AuBi<sub>3</sub>S<sub>5</sub> [C2/m]; r2SCAN+rVV10; electrons per atom (filled shells, Bi 6s) 1.9; band centre from the valence band top (filled shells, Bi 6s) -10.99 eV; electrons per atom (filled shells, Bi 6p) 2.2; electrons per atom (filled shells, Au 5d) 9.6; band centre from the valence band top (filled shells, Au 5d) -3.49 eV; electrons per atom (filled shells, S 3p) 4.7
C<sub>4</sub>H<sub>16</sub>ClN<sub>8</sub>NpO<sub>6</sub> [C2/c]; r2SCAN+rVV10; electrons per atom (filled shells, O 2p) 4.6; band centre from the valence band top (filled shells, O 2p) -4.21 eV; electrons per atom (filled shells, N 2p) 4.2; band centre from the valence band top (filled shells, N 2p) -6.65 eV; electrons per atom (filled shells, H 1s) 0.5; band centre from the valence band top (filled shells, H 1s) -9.09 eV
Ba2AgInTe5 [Cmc21]; r2SCAN+rVV10; electrons per atom (filled shells, In 5p) 1.8; electrons per atom (filled shells, Te 5s) 1.8; band centre from the valence band top (filled shells, Te 5s) -10.59 eV; electrons per atom (filled shells, Te 5p) 4.8; band centre from the valence band top (filled shells, Te 5p) -2.03 eV
GeSiTe<sub>3</sub> [P-31m]; r2SCAN+rVV10; electrons per atom (filled shells, Ge 4s) 1.8; band centre from the Fermi level (filled shells, Ge 4s) -7.54 eV; electrons per atom (filled shells, Ge 4p) 2.3; electrons per atom (filled shells, Si 3p) 2.6; electrons per atom (filled shells, Te 5s) 1.8; band centre from the Fermi level (filled shells, Te 5s) -10.97 eV
In<sub>2</sub>LaSb<sub>2</sub> [Cmcm]; r2SCAN+rVV10; electrons per atom (filled shells, In 5p) 1.7; band centre from the Fermi level (filled shells, In 5p) -3.54 eV; electrons per atom (filled shells, Sb 5s) 1.6; band centre from the Fermi level (filled shells, Sb 5s) -9.09 eV; electrons per atom (filled shells, Sb 5p) 3.4; band centre from the Fermi level (filled shells, Sb 5p) -2.47 eV
Fe3Al2Si [P63/mmc]; r²SCAN; electrons per atom (filled shells, Fe 3d) 6.9; band centre from the Fermi level (filled shells, Fe 3d) -2.44 eV; electrons per atom (filled shells, Al 3p) 2.4; band centre from the Fermi level (filled shells, Al 3p) -4.14 eV; electrons per atom (filled shells, Si 3p) 3.0; band centre from the Fermi level (filled shells, Si 3p) -4.61 eV
ScWTcOs [F-43m]; r²SCAN; electrons per atom (filled shells, Sc 3d) 2.0; band centre from the Fermi level (filled shells, Sc 3d) -2.90 eV; electrons per atom (filled shells, W 5d) 4.8; band centre from the Fermi level (filled shells, W 5d) -3.52 eV; electrons per atom (filled shells, Tc 4d) 6.2; band centre from the Fermi level (filled shells, Tc 4d) -2.68 eV
VCr2Ge [Ama2]; r²SCAN; electrons per atom (filled shells, V 3d) 4.0; band centre from the Fermi level (filled shells, V 3d) -2.02 eV; electrons per atom (filled shells, Cr 3d) 5.2; band centre from the Fermi level (filled shells, Cr 3d) -2.18 eV; electrons per atom (filled shells, Ge 4s) 1.3; band centre from the Fermi level (filled shells, Ge 4s) -10.11 eV
LaNi3Cu2 [P6/mmm]; r²SCAN; electrons per atom (filled shells, Cu 3d) 9.7; band centre from the Fermi level (filled shells, Cu 3d) -3.35 eV
Ti2Nb2VB6 [Cmmm]; r²SCAN; electrons per atom (filled shells, B 2p) 2.6; band centre from the Fermi level (filled shells, B 2p) -4.42 eV
Ac<sub>4</sub>F<sub>2</sub>O<sub>2</sub>Se<sub>3</sub> [P-3m1]; r²SCAN; electrons per atom (filled shells, Se 4p) 4.5; band centre from the valence band top (filled shells, Se 4p) -1.00 eV; electrons per atom (filled shells, F 2p) 5.3; band centre from the valence band top (filled shells, F 2p) -5.10 eV
V2PdPt3 [Pmm2]; r²SCAN; electrons per atom (filled shells, V 3d) 3.8; band centre from the Fermi level (filled shells, V 3d) -1.96 eV; electrons per atom (filled shells, Pd 4d) 9.2; band centre from the Fermi level (filled shells, Pd 4d) -3.39 eV; electrons per atom (filled shells, Pt 5d) 8.9; band centre from the Fermi level (filled shells, Pt 5d) -3.77 eV
HfCr3Ge2 [P63/mmc]; r²SCAN; electrons per atom (filled shells, Hf 5d) 3.1; band centre from the Fermi level (filled shells, Hf 5d) -2.83 eV; electrons per atom (filled shells, Cr 3d) 5.1; band centre from the Fermi level (filled shells, Cr 3d) -2.50 eV; electrons per atom (filled shells, Ge 4s) 1.3; band centre from the Fermi level (filled shells, Ge 4s) -9.81 eV
SrAg2ZrCl8 [P-1]; r2SCAN+rVV10; electrons per atom (filled shells, Ag 4d) 9.9; band centre from the valence band top (filled shells, Ag 4d) -1.73 eV; electrons per atom (filled shells, Zr 4d) 2.4; electrons per atom (filled shells, Cl 3p) 5.5; band centre from the valence band top (filled shells, Cl 3p) -2.80 eV
Cl<sub>4</sub>InK<sub>2</sub>Rb [P2/m]; r2SCAN+rVV10; electrons per atom (filled shells, Rb 4p) 6.0; band centre from the valence band top (filled shells, Rb 4p) -9.69 eV; electrons per atom (filled shells, K 3p) 6.0; band centre from the valence band top (filled shells, K 3p) -12.37 eV; electrons per atom (filled shells, In 5s) 1.9; band centre from the valence band top (filled shells, In 5s) -1.95 eV
Al<sub>3</sub>Fe<sub>4</sub>V [P4/mmm]; r²SCAN; electrons per atom (filled shells, V 3d) 3.9; band centre from the Fermi level (filled shells, V 3d) -2.77 eV; electrons per atom (filled shells, Fe 3d) 7.0; band centre from the Fermi level (filled shells, Fe 3d) -2.18 eV; electrons per atom (filled shells, Al 3p) 2.4; band centre from the Fermi level (filled shells, Al 3p) -4.06 eV
AuLa<sub>2</sub>Rh<sub>2</sub> [P4/mbm]; r²SCAN; electrons per atom (filled shells, La 5d) 2.1; band centre from the Fermi level (filled shells, La 5d) -2.63 eV; electrons per atom (filled shells, La 4f) 0.2; band centre from the Fermi level (filled shells, La 4f) -2.01 eV; electrons per atom (filled shells, Rh 4d) 8.4; band centre from the Fermi level (filled shells, Rh 4d) -2.21 eV
Ca<sub>2</sub>Ga<sub>3</sub>Mn [P6<sub>3</sub>/mmc]; r²SCAN; electrons per atom (filled shells, Mn 3d) 5.5; band centre from the Fermi level (filled shells, Mn 3d) -3.07 eV; electrons per atom (filled shells, Ga 4s) 1.3; band centre from the Fermi level (filled shells, Ga 4s) -6.14 eV; electrons per atom (filled shells, Ga 4p) 2.8; band centre from the Fermi level (filled shells, Ga 4p) -2.46 eV
Ag<sub>2</sub>GaRh [P4/mmm]; r²SCAN; electrons per atom (filled shells, Ag 4d) 9.8; band centre from the Fermi level (filled shells, Ag 4d) -5.10 eV; electrons per atom (filled shells, Rh 4d) 8.6; band centre from the Fermi level (filled shells, Rh 4d) -2.00 eV; electrons per atom (filled shells, Ga 4s) 1.3; band centre from the Fermi level (filled shells, Ga 4s) -6.80 eV
CoRbTe<sub>3</sub>Ti [P2<sub>1</sub>/m]; r2SCAN+rVV10; electrons per atom (filled shells, Te 5s) 1.8; band centre from the valence band top (filled shells, Te 5s) -11.40 eV; electrons per atom (filled shells, Te 5p) 4.7; band centre from the valence band top (filled shells, Te 5p) -3.00 eV
Ba2Ta3WO12 [R-3m]; r2SCAN+U; electrons per atom (filled shells, Ba 5p) 5.9; band centre from the valence band top (filled shells, Ba 5p) -13.45 eV; electrons per atom (filled shells, Ta 5d) 2.3; band centre from the valence band top (filled shells, Ta 5d) -5.51 eV; electrons per atom (filled shells, W 5d) 3.2; band centre from the valence band top (filled shells, W 5d) -5.14 eV
I<sub>7</sub>In<sub>3</sub>U [P1]; r2SCAN+U; electrons per atom (filled shells, I 5p) 5.2; band centre from the valence band top (filled shells, I 5p) -1.98 eV
GeSe<sub>3</sub>TeZr [Cmc2<sub>1</sub>]; r2SCAN+rVV10; electrons per atom (filled shells, Zr 4d) 2.9; band centre from the valence band top (filled shells, Zr 4d) -2.93 eV; electrons per atom (filled shells, Ge 4s) 1.6; band centre from the valence band top (filled shells, Ge 4s) -8.16 eV; electrons per atom (filled shells, Ge 4p) 2.3; electrons per atom (filled shells, Te 5s) 1.8
N<sub>2</sub>RaV [Cmce]; r²SCAN; electrons per atom (filled shells, V 3d) 3.3; band centre from the valence band top (filled shells, V 3d) -3.77 eV; electrons per atom (filled shells, N 2p) 4.2; band centre from the valence band top (filled shells, N 2p) -4.15 eV
Ga<sub>2</sub>Pd<sub>2</sub>YZn [P-3m1]; r²SCAN; electrons per atom (filled shells, Ga 4s) 1.3; band centre from the Fermi level (filled shells, Ga 4s) -6.71 eV; electrons per atom (filled shells, Ga 4p) 2.4; band centre from the Fermi level (filled shells, Ga 4p) -2.85 eV
Cu<sub>2</sub>Ge<sub>2</sub>Pr [I4/mmm]; r²SCAN; electrons per atom (filled shells, Pr 5d) 2.3; band centre from the Fermi level (filled shells, Pr 5d) -2.67 eV; electrons per atom (filled shells, Cu 3d) 9.7; band centre from the Fermi level (filled shells, Cu 3d) -3.49 eV; electrons per atom (filled shells, Ge 4s) 1.4; band centre from the Fermi level (filled shells, Ge 4s) -9.11 eV
Ir<sub>5</sub>MoV<sub>4</sub> [P4/mmm]; r²SCAN; electrons per atom (filled shells, V 3d) 3.8; band centre from the Fermi level (filled shells, V 3d) -2.33 eV; electrons per atom (filled shells, Mo 4d) 5.2; band centre from the Fermi level (filled shells, Mo 4d) -3.03 eV; electrons per atom (filled shells, Ir 5d) 7.9; band centre from the Fermi level (filled shells, Ir 5d) -3.61 eV
AgS<sub>4</sub>Sc<sub>6</sub> [Cmcm]; r²SCAN; electrons per atom (filled shells, Ag 4d) 9.7; band centre from the Fermi level (filled shells, Ag 4d) -5.26 eV; electrons per atom (filled shells, Sc 3d) 1.9; band centre from the Fermi level (filled shells, Sc 3d) -2.70 eV; electrons per atom (filled shells, S 3p) 4.7; band centre from the Fermi level (filled shells, S 3p) -5.56 eV
Mg6ZnCrO8 [P4/mmm]; r2SCAN+U; electrons per atom (filled shells, Zn 3d) 9.9; band centre from the Fermi level (filled shells, Zn 3d) -8.92 eV; electrons per atom (filled shells, Cr 3d) 4.5; band centre from the Fermi level (filled shells, Cr 3d) -3.62 eV; electrons per atom (filled shells, O 2p) 5.4; band centre from the Fermi level (filled shells, O 2p) -6.94 eV
Be<sub>2</sub>CaO<sub>8</sub>P<sub>2</sub> [P2<sub>1</sub>/c]; r²SCAN; electrons per atom (filled shells, P 3p) 1.1; band centre from the valence band top (filled shells, P 3p) -5.16 eV; electrons per atom (filled shells, O 2p) 5.1; band centre from the valence band top (filled shells, O 2p) -2.78 eV
BaKO<sub>4</sub>P [Pnma]; r²SCAN; electrons per atom (filled shells, O 2p) 5.2; band centre from the valence band top (filled shells, O 2p) -2.10 eV
Cd<sub>3</sub>Cs<sub>4</sub>F<sub>12</sub>Rb [Im-3m]; r²SCAN; electrons per atom (filled shells, Cs 5p) 6.0; band centre from the Fermi level (filled shells, Cs 5p) -5.24 eV; electrons per atom (filled shells, Rb 4p) 5.9; band centre from the Fermi level (filled shells, Rb 4p) -7.25 eV; electrons per atom (filled shells, Cd 4d) 9.9; band centre from the Fermi level (filled shells, Cd 4d) -5.42 eV